DFT results

α-cristobalite SiO₂(101) with a single-silanol density of 4.9 nm⁻², band of the O-H stretch of weakly hydrogen-bonded OH bonded to Si (the higher in wavenumber of 2 such; 2 modes per cell) at the reacting site before the step Ge-O-H* + HfCl4 → Ge-O-HfCl3* + HCl (earlier: GeCl4 binds at O-H and loses Cl as HCl, then H2O replaces the grafted group's Cl with OH, releasing HCl (three times)), A_cell = 1.6 nm²
functional: DFT-PBEsol
remark: not checked against measurements; rough, from few k-points
infrared band strength per cell, summed over the two in-plane axes: 690 km/mol